Calculated properties

## NH₃* + O* → NH₂* + OH* on Al-terminated D0₂₃-ZrAl₃(110)
rev-vdW-DF2 results
remark: this method missed its lab check; the barrier may be too low, as DFT didn't follow the whole path
activation barrier from the separately adsorbed reactants: 0.75 eV